HI on CH2CHCHCH2/Ru(0001) at a precoverage of 2.0 CH2CHCHCH2/nm², surface cell area 1.02 nm² | r2SCAN+rVV10//rev-vdW-DF2 (remark: the same calculation in rev-vdW-DF2 missed its lab check on clean surfaces; an adsorbed state may be short-lived) | change in E_ads with respect to the pristine surface (positive = less strongly bound): 0.08 eV
TiBr4 adsorbed on Al-terminated Al3Ti(110) precovered with 5.7 C2H5 per nm², 1.4 nm² cell | optB88-vdW//rev-vdW-DF2 (remark: the same calculation in rev-vdW-DF2 missed its lab check on clean surfaces; the program warned about an electronic state; it binds differently on the clean surface) | change in E_ads with respect to the pristine surface (positive = less strongly bound): 1.76 eV
atomic H adsorbed on Rh(211) precovered with 1.7 (MeCp) per nm², 1.78 nm² cell | r2SCAN+rVV10//rev-vdW-DF2 (remark: the same calculation in rev-vdW-DF2 missed its lab check on clean surfaces; the layer has a lower arrangement that the search missed; the slab's lower magnetic state isn't used; the clean surface's cell may differ in width) | change in E_ads with respect to the pristine surface (positive = less strongly bound): -0.04 eV
SiH3Cl on the Co/Si-terminated CoSi(100) surface at an initial Si adatom coverage of 13.7 nm⁻², surface cell area 1.17 nm² | optB88-vdW//rev-vdW-DF2 (remark: the same calculation in rev-vdW-DF2 missed its lab check on clean surfaces; it may split as it lands; it binds differently on the clean surface) | change in E_ads with respect to the pristine surface (positive = less strongly bound): 1.06 eV